First-principles data

compound  case  method  remark  transition-state destabilization relative to the clean surface, both energies referenced to the gas (positive = less stable) [eV]
Si2H6* → SiH3SiH2* + H* on F-precovered, Si-terminated NbSi2(10-12) (16.3 F/nm²)  1.53 nm² of surface per periodic cell  RPBE//rev-vdW-DF2  the layer has a lower arrangement that the search missed; the surface itself rearranges; the layer rearranges into a higher form than its reference, and a lower one may exist; may include a further rebuilding of the surface; it binds differently on the clean surface  2.18